Crystal  Space group  System  Theory  Deformation potential constant for holes [eV]
AgIn5Te8  P-42m  -  strained cells' levels (r2SCAN, without spin-orbit coupling)  2.0
CdSb<sub>2</sub>  P2<sub>1</sub>/c, No. 14  -  strained cells' levels (r2SCAN, without spin-orbit coupling)  2.6
AgAuAs2Te2  Cc  temperature: 600, bands: hse06, carriers: holes, doping: 19  strained cells' levels (r2SCAN, without spin-orbit coupling)  2.7
InNaSb<sub>2</sub>  P-42<sub>1</sub>m, No. 113  temperature: 600, bands: hse06, carriers: holes, doping: 19  strained cells' levels (r2SCAN, without spin-orbit coupling)  0.4
CuIn<sub>5</sub>Te<sub>8</sub>  I-4m2, No. 119  temperature: 600, bands: hse06, carriers: holes, doping: 19  strained cells' levels (r2SCAN, without spin-orbit coupling)  1.7
AgCuHgSiTe4  I-4  temperature: 600, bands: hse06, carriers: holes, doping: 19  strained cells' levels (r2SCAN, without spin-orbit coupling)  2.6
Ag<sub>2</sub>HgSiTe<sub>4</sub>  I-4, No. 82  temperature: 600, bands: hse06, carriers: holes, doping: 19  strained cells' levels (r2SCAN, without spin-orbit coupling)  2.7
KBaSb  F-43m  temperature: 900, bands: hse06, carriers: holes, doping: 19  strained cells' levels (r2SCAN, without spin-orbit coupling)  1.6
Cu<sub>2</sub>MoO<sub>4</sub>  P2/c, No. 13  temperature: 900, bands: hse06, carriers: holes, doping: 19  strained cells' levels (r2SCAN, without spin-orbit coupling)  1.8
AgAs<sub>6</sub>LiSi<sub>3</sub>Sn<sub>2</sub>  I222, No. 23  temperature: 300, bands: hse06, carriers: holes, doping: 19  strained cells' levels (r2SCAN, without spin-orbit coupling)  1.3
Ag<sub>3</sub>Ge<sub>2</sub>P<sub>6</sub>Si<sub>3</sub>  I-43m, No. 217  temperature: 900, bands: hse06, carriers: holes, doping: 19  strained cells' levels (r2SCAN, without spin-orbit coupling)  2.6
AgAu<sub>2</sub>CuSi<sub>2</sub>Te<sub>8</sub>Zn<sub>2</sub>  P-4, No. 81  temperature: 600, bands: hse06, carriers: holes, doping: 19  strained cells' levels (r2SCAN, without spin-orbit coupling)  2.4
InS<sub>2</sub>Sc  R-3m, No. 166  temperature: 600, bands: hse06, carriers: holes, doping: 19  strained cells' levels (r2SCAN, without spin-orbit coupling)  3.2
MoTe<sub>4</sub>W  Pmma, No. 51  temperature: 600, bands: hse06, carriers: holes, doping: 19  strained cells' levels (r2SCAN, without spin-orbit coupling)  1.0
Hg<sub>3</sub>S<sub>4</sub>Zn  I-42m, No. 121  temperature: 600, bands: hse06, carriers: holes, doping: 19  strained cells' levels (r2SCAN, without spin-orbit coupling)  2.9
AlGa<sub>4</sub>InRu<sub>2</sub>  Pnnm, No. 58  temperature: 600, bands: hse06, carriers: holes, doping: 19  strained cells' levels (r2SCAN, without spin-orbit coupling)  2.5